We ran G0W0@ωB97X-D3(BJ)//ωB97X-D3(BJ) on gaseous Rh(OAc)2 (name: bis(acetato)rhodium) (remark: not checked against measurements) and found that its binding energy of occupied level 13 (counted from the highest, with levels of like energy grouped) is 16.2 eV, its binding energy of occupied level 14 (counted from the highest, with levels of like energy grouped) is 16.3 eV, its binding energy of occupied level 15 (counted from the highest, with levels of like energy grouped) is 16.6 eV, its binding energy of occupied level 16 (counted from the highest, with levels of like energy grouped) is 16.8 eV, its binding energy of occupied level 17 (counted from the highest, with levels of like energy grouped) is 18.5 eV and its binding energy of occupied level 18 (counted from the highest, with levels of like energy grouped) is 24.4 eV.
We ran G0W0@ωB97X-D3(BJ)//ωB97X-D3(BJ) on gaseous InMe(NH2) (name: amido(methyl)indium) (remark: not checked against measurements) and found that its binding energy of occupied level 13 (counted from the highest, with levels of like energy grouped) is 25.6 eV.